Simulation summary

At the vdW-DF-cx level, Br₅InNa₄ (I4/m) shows a net magnetic moment μ of 0.00 μB/atom.
At the DFT-r2SCAN level, GaPd (Pm3̄m) shows a net magnetic moment μ of 0.00 μB/atom.
According to r²SCAN+rVV10, AsBa₂Cl (I4₁/amd) has a net magnetic moment μ of 0.00 μB/atom.
According to DFT-r2SCAN, GaLaO₆Te (P312) has a net magnetic moment μ of 0.00 μB/atom.
At the DFT-r2SCAN level, thortveitite-type As₂Ca₂O₇ (C2/m) shows a net magnetic moment μ of 0.00 μB/atom.
At the r²SCAN+rVV10 level, C₂OsTh (Amm2) shows a net magnetic moment μ of 0.00 μB/atom.
At the DFT-r2SCAN level, CuCl (P42/ncm) shows a net magnetic moment μ of 0.00 μB/atom.
According to DFT-r2SCAN, CeIrSb (P6₃mc) has a net magnetic moment μ of 0.00 μB/atom.
According to DFT-r2SCAN, Ba₂NaO (Cmme) has a net magnetic moment μ of 0.00 μB/atom.
At the r²SCAN+rVV10 level, BrCd₃I₅ (Pmmn) shows a net magnetic moment μ of 0.00 μB/atom.
According to DFT-r2SCAN, P₂RbSbSe₆ (P2₁) has a net magnetic moment μ of 0.00 μB/atom.
At the DFT-r2SCAN level, CsS₈W₄ (P1̄) shows a net magnetic moment μ of 0.00 μB/atom.
According to r²SCAN+D4, ClMoNO (P2₁/m) has a net magnetic moment μ of 0.00 μB/atom.
According to DFT-r2SCAN, InLaO₂ (P3̄m1) has a net magnetic moment μ of 0.00 μB/atom.
At the DFT-HSE06 level, Li3As (P63/mmc) shows a net magnetic moment μ of 0.00 μB/atom.
At the r²SCAN+rVV10 level, F₃LiSr (Pm3̄m) shows a net magnetic moment μ of 0.00 μB/atom.
According to DFT-PBE, Bi₂LiPd₂Rh (P3̄m1) has a net magnetic moment μ of 0.00 μB/atom.
According to DFT-HSE06, O₃PoSr (R3c) has a net magnetic moment μ of 0.00 μB/atom.
At the DFT-r2SCAN level, CoH₂Mg (P4/mmm) shows a net magnetic moment μ of 0.00 μB/atom.
At the r²SCAN+rVV10 level, ZrSb2S5 (C2/m) shows a net magnetic moment μ of 0.00 μB/atom.
According to HSE06+D3, BaO₂Sr (R3̄m) has a net magnetic moment μ of 0.00 μB/atom.
At the DFT-r2SCAN level, MoN₂Ni (R3m) shows a net magnetic moment μ of 0.00 μB/atom.
At the DFT-r2SCAN level, AuLiMg₂ (P6₃/mmc) shows a net magnetic moment μ of 0.00 μB/atom.
At the PBE0 level, Al₂CaO₈Si₂ (P3̄c1) shows a net magnetic moment μ of 0.00 μB/atom.
At the r²SCAN+rVV10 level, PbO (P21/m) shows a net magnetic moment μ of 0.00 μB/atom.
At the r²SCAN+rVV10 level, Ba₄ORbSb₃ (I4/mcm) shows a net magnetic moment μ of 0.00 μB/atom.
At the DFT-r2SCAN level, AgLaO₆Ti₂ (Fm3̄m) shows a net magnetic moment μ of 0.00 μB/atom.
At the DFT-r2SCAN level, Cs2LiGaF6 (P-3m1) shows a net magnetic moment μ of 0.00 μB/atom.
According to DFT-PBE, BeLa₂N₂ (I4/mmm) has a net magnetic moment μ of 0.00 μB/atom.
At the DFT-r2SCAN level, NbSe2Cl2 (C2/m) shows a net magnetic moment μ of 0.00 μB/atom.
According to DFT-r2SCAN, MgHfZr (P4/nmm) has a net magnetic moment μ of 0.00 μB/atom.
At the DFT-r2SCAN level, KGeP (P63mc) shows a net magnetic moment μ of 0.00 μB/atom.